Calculations on Fr2AgCmCl6 (Fm-3m) with r2SCAN+rVV10 yield a Cm local moment mCm of 6.65 Bohr magnetons.

Calculations on Y5AlBi2 (Pnma) with r2SCAN+rVV10 yield a site-projected magnetic moment of Al of -0.07 Bohr magnetons and a site-projected magnetic moment of Bi of -0.03 Bohr magnetons.

With r2SCAN, we obtain for barium americium osmium oxide (Ba2AmOsO6) (Fm-3m) a site-projected magnetic moment of Am of 5.04 Bohr magnetons, a site-projected magnetic moment of Os of -1.25 Bohr magnetons and a site-projected magnetic moment of O of -0.11 Bohr magnetons.

Calculations on Ce2PBr2 (P-3m1) with r2SCAN+rVV10 yield a site-projected magnetic moment of Ce of 1.01 Bohr magnetons.